Calculated properties

Within PBEsol, Zr₂CoNi in #11 (at a pressure of 4 GPa) is found to have a computed band gap of 0.00 eV.
Within HISS+SOC, Sr2NH in P-3m1 (on the lattice of Ba2NH) is found to have a computed smallest valence-to-conduction band gap at the same k-point of 3.020 eV.
Within r²SCAN+D3(BJ), SnSSe in #31 is found to have a unit cell dimension a of 3.746 angstrom, a unit-cell parameter b of 6.471 angstrom, a c lattice constant of 12.23 angstrom, a density of 5.147 g cm⁻³ and an average nearest-neighbor distance of 2.615 angstrom.
Within HSE06, GeSnO₃ in #167 is found to have a computed band gap of 3.34 eV.